The etch step (*Ge)(*GeH)GeF2 + HF(g) → (*Ge)GeF3 + *GeH2 (HF breaking the Ge-Ge chain bond; once the site has reacted with 1 HF) on Ge(110) surface with each topmost Ge atom bonded to one H atom (1.36 nm² cell) was studied in r2SCAN+rVV10, where its change in the cell's outward dipole (at the transition state, from the surface before the step) equals -0.13 e Å, its Hirshfeld charge of the reacting F atom (at the transition state) equals -0.15 e, its Hirshfeld charge of the reacting H atom (at the transition state) equals 0.05 e and its change in the cell's outward dipole (with the products adsorbed, from the surface before the step) equals -0.18 e Å.

Within r2SCAN+rVV10, the etch step (*Si)3Si(NH2) + H2O(g) → (*Si)2Si(NH2)(OH) + *SiH (H2O breaking the Si-Si back bond) on Si(111) surface with each topmost Si atom bonded to one H atom (1.15 nm² cell) is found to have a change in the cell's outward dipole (at the transition state, from the surface before the step) of 0.20 e Å, a Hirshfeld charge of the reacting O atom (at the transition state) of -0.14 e, a Hirshfeld charge of the reacting H atom (at the transition state) of 0.06 e and a change in the cell's outward dipole (with the products adsorbed, from the surface before the step) of 0.08 e Å.

The etch step (*O)3SiF + HCl(g) + H2O(g) → (*O)2SiClF + *OH + H2O(g) (HCl breaking the Si-O back bond, with H2O as the proton's relay) on a-SiO2 (4.1 OH/nm²) (at the Si that starts bonded to F at 1.58, O at 1.60, O at 1.61 and O at 1.63 Å, whose 1.63 Å bond breaks, 1.45 nm² cell) was studied in r2SCAN+rVV10 (remark: one patch of a glass that a learned potential made; one site of one small amorphous model; the reference surface relaxed to a lower form; the surface is metastable, as it has a lower form), where its change in the cell's outward dipole (after the step, with any gaseous product gone, from the surface before the step) equals -0.10 e Å.

Within r2SCAN+rVV10, the etch step *AlF + *N + HF(g) + H2O(g) → *AlF-F + *N-H + H2O(g) (HF splitting its H-F bond over AlF and N, with H2O as the proton's relay) on AlN(0001), with three F for every four top Al atoms (at a site with one N that starts bonded to Al at 1.91, Al at 1.93, Al at 1.94 and Al at 1.95 Å, 1.00 nm² cell) (remark: other bonds change too; the polar slab has an unscreened field; the saddle covers only a later part of the step) is found to have a change in the cell's outward dipole (at the transition state, from the surface before the step) of 0.08 e Å.

Within r2SCAN+rVV10, the etch step (*N)3Si(NH2) + HF(g) → (*N)2SiF(NH2) + *NH (HF breaking the Si-N back bond) on amorphous Si3N4 functionalized with NH2 (4.3/nm²) and NH (4.3/nm²) (at the Si that starts bonded to N at 1.72, N at 1.75, N at 1.77 and N at 1.77 Å, whose 1.77 Å bond breaks, 1.16 nm² cell) (remark: one patch of a glass that a learned potential made; one site of one small amorphous model; the saddle covers only a later part of the step; the surface is metastable, as it has a lower form) is found to have a change in the cell's outward dipole (at the transition state, from the surface before the step) of -0.47 e Å, a Hirshfeld charge of the reacting N atom (at the transition state) of -0.25 e, a Hirshfeld charge of the reacting Si atom (at the transition state) of 0.48 e, a Hirshfeld charge of the reacting F atom (at the transition state) of -0.28 e and a Hirshfeld charge of the reacting H atom (at the transition state) of 0.08 e.

Within r2SCAN+rVV10, the etch step (*Si)2(*SiH)Ge(OH) + H2O(g) → (*Si)2Ge(OH)2 + *SiH2 (H2O breaking the Ge-Si dimer bond) on (2×1)-reconstructed Si0.5Ge0.5(100) surface with each dimer atom terminated by one hydrogen atom (at the Ge that starts bonded to O at 1.81, Si at 2.40, Si at 2.42 and Si at 2.46 Å, whose 2.46 Å bond breaks, 1.22 nm² cell) (remark: one random arrangement of the alloy) is found to have a change in the cell's outward dipole (at the transition state, from the surface before the step) of 0.30 e Å, a Hirshfeld charge of the reacting Ge atom (at the transition state) of 0.26 e, a Hirshfeld charge of the reacting Si atom (at the transition state) of -0.03 e, a Hirshfeld charge of the reacting O atom (at the transition state) of -0.18 e, a Hirshfeld charge of the reacting H atom (at the transition state) of 0.10 e and a change in the cell's outward dipole (with the products adsorbed, from the surface before the step) of 0.09 e Å.

Within r2SCAN+rVV10, a neutral Bi atom on Si's site in 2×1-reconstructed silicon (001) surface passivated with hydrogen (2.36 nm² cell) is found to have a change in the cell's outward dipole (with Bi in the second atomic layer, from the slab with Bi in the ninth atomic layer) of 0.13 e Å, a change in the cell's outward dipole (with Bi in the third atomic layer (between the dimer rows), from the slab with Bi in the ninth atomic layer) of 0.23 e Å, a change in the cell's outward dipole (with Bi in the third atomic layer (under a dimer row), from the slab with Bi in the ninth atomic layer) of 0.21 e Å, a change in the cell's outward dipole (with Bi in the fourth atomic layer (between the dimer rows), from the slab with Bi in the ninth atomic layer) of 0.23 e Å, a change in the cell's outward dipole (with Bi in the fourth atomic layer (under a dimer row), from the slab with Bi in the ninth atomic layer) of 0.29 e Å and a change in the cell's outward dipole (with Bi in the sixth atomic layer, from the slab with Bi in the ninth atomic layer) of 0.13 e Å.

The etch step *AlCl + *O + HF(g) + HF(g) → *AlCl-F + *O-H + HF(g) (HF splitting its H-F bond over AlCl and O, with a second HF as the proton's relay) on chlorinated α-Al2O3(0001), with 5.1 terminal Cl and 5.1 bridging OH per nm² (1.37 nm² cell) was studied in r2SCAN+rVV10, where its change in the cell's outward dipole (after the step, with any gaseous product gone, from the surface before the step) equals -0.07 e Å.

Within r2SCAN+rVV10, the reaction Ga (adatom) + Sb (top layer) → Ga (top layer) + Sb (adatom) (incorporation of an adatom) on clean Si(001)-2×1, with its top layer of Sb (2.36 nm² cell) is found to have a change in the cell's outward dipole (with Ga in the top layer, and the Sb atom that it displaced as an adatom nearby, from the slab with Ga as an adatom) of -0.05 e Å.

The reaction S (adatom) + Ge (top layer) → S (top layer) + Ge (adatom) (incorporation of an adatom) on clean Si(001)-2×1, with its top layer of Ge (2.36 nm² cell) was studied in r2SCAN+rVV10, where its change in the cell's outward dipole (with S in the top layer, and the Ge atom that it displaced as an adatom nearby, from the slab with S as an adatom) equals 0.13 e Å.

Within r2SCAN+rVV10, a neutral N atom on Si's site in H-covered Si(001)-2×1 (2.36 nm² cell) is found to have a change in the cell's outward dipole (with N in the top atomic layer, without that site's H, from the slab with N in the ninth atomic layer) of -0.01 e Å.

Within r2SCAN+rVV10, the etch step *Ga + *OH + HF(g) + HF(g) → *Ga-F + HF(g) + H2O(g) (HF turning OH into H2O, with a second HF as the proton's relay) on OH/H-terminated GaN(10-10) (one OH per surface Ga, one H per surface N) (0.99 nm² cell) is found to have a change in the cell's outward dipole (after the step, with any gaseous product gone, from the surface before the step) of -0.14 e Å.

The reaction InCl(g) → InCl* (adsorption of a growth species) on clean GaP(001)-2×4 with mixed dimers (2.36 nm² cell) was studied in r2SCAN+rVV10, where its change in the cell's outward dipole (with the molecule adsorbed, from the slab before adsorption) equals -0.09 e Å.

The etch step Br2(g) → Br (on 1 Mg) + Br (on 1 O) (Br2 breaking its Br-Br bond) on unpassivated MgO(100) surface (1.41 nm² cell) was studied in r2SCAN+rVV10 (remark: the product is barely a minimum), where its change in the cell's outward dipole (with the products adsorbed, from the surface before the step) equals -0.94 e Å.

A neutral Pb atom on Si's site in strained H:Si(001)-2×1 (ε_∥ = −3.0%) (2.22 nm² cell) was studied in r2SCAN+rVV10, where its change in the cell's outward dipole (with Pb in the sixth atomic layer, from the slab with Pb in the ninth atomic layer) equals -0.01 e Å.